Crystal  Space group  Case  experimental value  Method  Remark  Result
Y6Ag4AlGa  C2/m  -  -  vdW-DF3-opt2  -  electronic density of states near the Fermi level (within about 0.4 eV) 0.882 states/eV per atom
inverse Heusler Mn2CoGe  F-43m  -  -  DFT (PBEsol)  doubtful: the average over energy may be far from the value at the Fermi level itself, and can even change the other way  electronic density of states near the Fermi level (within about 0.4 eV) 0.778 states/eV per atom; spin polarisation of the electronic states near the Fermi level 65.17 %
Li2ZnSiS4  I-4  (100) surface, 11.1 Å film  bulk Li2ZnSiS4 (orthorhombic): band gap 3.9 eV  r²SCAN+D4  -  calculated E_gap 3.33 eV
HfNb5C4  P-1  neutral Nb interstitial, 30-atom cell  -  r²SCAN+SOC  -  electronic density of states near the Fermi level (within about 0.4 eV) 0.398 states/eV per atom
Cs2ZrBr5I  I4mm  Ba substituting for Cs, 1 in 8  -  r2SCAN meta-GGA  -  substitution energy -0.47 eV
Mg2ZrO4  C2/m  -  -  HSE06 hybrid DFT  -  unit-cell edge length a 10.96 angstrom; lattice parameter b 3.326 angstrom; unit cell dimension c 5.140 angstrom; density 3.763 g/cm^3; mean nearest-neighbour (NN) spacing 1.982 angstrom; angle β between the conventional lattice vectors a and c 106.3 °
Ba3ScTa2O9  P-3m1  neutral O interstitial, 30-atom cell  -  r²SCAN+rVV10  -  electronic density of states near the Fermi level (within about 0.4 eV) 0.000 states/eV per atom
HgCd2(0 0 1) surface  I4/mmm  d_slab = 17.3 Å  -  CHGNet 0.3.0 (machine-learned potential)  -  γ_surf 0.16 J/m²